DFT results

formula, space group, theory, remark, formation energy [eV/atom]
HfZrPtTe4S2, Cm, r²SCAN+rVV10, -, -0.85
GaBiS3, P21/m, r2SCAN meta-GGA, -, -0.53
BaSrCa2Zn, P4/mmm, DFT (PBEsol), -, -0.01
MgMoPd6, P4/mmm, LAK, -, -0.20
PbGaAlS4, P4/nbm, PET-OMAD-S (machine-learned potential), -, -0.82
Ta3RhPt2, P4/mmm, DFT (PBEsol), -, -0.60
ordered CuNiAs0.5P0.5, P4mm, MS-PBEl, doubtful: it includes the strain energy of another functional's geometry, -0.17
MnFeInGa, Pmmm, HSE06 hybrid DFT, -, -0.01
InAl2Ga2PAs4, Cm, PET-OMAD-S (machine-learned potential), -, -0.34
GaSn2, C2/m, DFT-LDA, -, 0.14
Li2ZnGeTe4, I-4, r²SCAN+SOC, -, -0.61
MgPb4Te2S2Se, C2/m, r2SCAN meta-GGA, -, -0.70